Computed values

Mo3VS4Se4 (space group Imm2, orthorhombic)
functional: DFT-PBEsol
N(E) within ~0.4 eV of EF: 0.311 states/eV per atom

MgHg2SSe2 (space group Cmc21)
functional: DFT-r2SCAN
calculated smallest direct gap: 0.775 eV

NbVB (space group I4/mmm)
functional: r2SCAN+D3(BJ)
N(E) within ~0.2 eV of EF: 0.435 states/eV per atom

TiNb3Co4Si4 (titanium niobium cobalt silicide) (space group Pm, monoclinic)
functional: DFT-PBEsol
N(E) within ~0.4 eV of EF: 0.595 states/eV per atom
NbCoSi–TiCoSi mixing energy (R-3m endmembers as reference): -4.495 meV/atom

GaAlAs2 (space group P1), Te substituting for As (site 1 of 6), 1 in 12
functional: DFT-r2SCAN
remark: doubtful: it includes the strain energy of another functional's geometry
substitutional energy: 1.3 eV

MnCo5Al4 intermetallic (space group P4/mmm, tetragonal)
functional: r2SCAN+rVV10
N(E) within ~0.4 eV of EF: 0.406 states/eV per atom
spin polarisation near the Fermi level: 26.77 %
maximum local spin moment: 3.215 Bohr magnetons

Ca2Au3Bi intermetallic (space group P6/mmm, hexagonal), Mg_Ca (next to 8 Au, 4 Bi and 2 Ca), 12.5% Mg doping
functional: DFT-HSE06
remark: doubtful
N(E) within ~0.4 eV of EF: 0.296 states/eV per atom

SrMg2PtIn intermetallic (space group I4mm, tetragonal), neutral In_Pt, cell size N_atoms = 25
functional: r2SCAN+SOC
N(E) within ~0.4 eV of EF: 0.503 states/eV per atom

LiTaCoAl intermetallic (space group F-43m, cubic)
functional: revM11
remark: doubtful: the step to a band edge, which was taken from another method's bands, may not hold here
calculated band gap: 5.9 eV

Sr2CaZn9 (space group C2/m)
functional: DFT-HSE06
N(E) within ~0.4 eV of EF: 0.393 states/eV per atom

Ni3Sn2In (space group Cmcm)
functional: SevenNet-l3i5 (machine-learned potential)
mean atomic volume: 18 Å³ per atom

beta-BeH2O2, P_O (site 2 of 2), 1/16 substitution
functional: HISS
remark: doubtful: the cell isn't fully relaxed
calculated largest gap near EF: 3.022 eV
calculated energy of the lowest unoccupied state relative to the highest occupied state: 3.022 eV
total spin moment per cell: 1 Bohr magnetons
maximum local spin moment: 0.116 Bohr magnetons

Pb2Sn2SeTe3 (space group R-3m), (10-10) surface, 6.4 Å film
functional: DFT-PBEsol
surface formation energy: 0.4 J/m2

TiP4 (titanium phosphide) (space group C2/c, monoclinic)
functional: MS0
N(E) within ~0.4 eV of EF: 0.519 states/eV per atom

NbSn2S6, Sb substituting for Sn in a sheet, 1 in 8
functional: DFT-PBEsol
N(E) within ~0.4 eV of EF: 0.206 states/eV per atom

Ta3Nb2Au intermetallic (space group P4/mmm, tetragonal)
functional: TPSS
N(E) within ~0.4 eV of EF: 0.975 states/eV per atom